Computed values

Q: What does r2SCAN give for CdHgZn2S4 (R3m) (remark: doubtful)?
A: The Tr(κ_L)/3 at room temperature is 1.641 W/m·K, the κ_L along the c axis at room temperature is 0.736 W/m·K and the orientation-averaged phonon thermal conductivity at room temperature for isotopically pure material is 1.668 W/m·K.

Task: estimate the PBEsol result for trigonal NaInGeF6 (P312, No. 149).
Answer: effective mass of electrons 0.61 m0

Task: estimate the r2SCAN result for rhombohedral Hf2Mn3Fe (R-3m, No. 166) (+2% uniaxial strain along [0001]) (remark: doubtful).
Answer: uniaxial stress (+ tensile, − compressive) 4.526 GPa

Task: estimate the HISS result for tetragonal Cd3SnS4 (P4/mmm, No. 123) (on the lattice of Pb3SnS4).
Answer: calculated bandgap energy 0.0 eV